Calculated properties

PBE0 predicts that LuPO4 (P6222) has a calculated direct gap Eg,dir of 7.934 eV. As measured, LuPO4 (I41/amd) has a band gap of 8.27 eV (approximate). HSE06@PBE gives CsCdI2Br (Pmmm) (+2.4% uniaxial strain along [010]) a calculated direct gap Eg,dir of 2.201 eV. HSE06@PBE gives WMo3S3Te5 (Pm) a calculated direct gap Eg,dir of 1.484 eV. HSE06 hybrid DFT predicts that Zn5Se4Te (I-4m2) (+4.5% shear strain between [110] and [001]) has a calculated direct gap Eg,dir of 1.989 eV. DFT (PBEsol) gives a 2D sheet of CuI (-1.5% uniaxial strain in its plane, at right angles to a shortest lattice vector) a calculated direct gap Eg,dir of 2.027 eV. DFT (PBE) predicts that La2LuScO6 (Cm) (on the lattice of La2YLuO6) has a calculated direct gap Eg,dir of 3.758 eV. RPBE gives TiPtSi (F-43m) a calculated direct gap Eg,dir of 1.756 eV. HSE06@PBE predicts that InGaO3 (Cm) (+1.6% uniaxial strain along [001], other dimensions held) has a calculated direct gap Eg,dir of 2.726 eV. Experimentally, unstrained InGaO3 (β-Ga2O3 type, C2/m) has a band gap of 3.3 eV (approximate).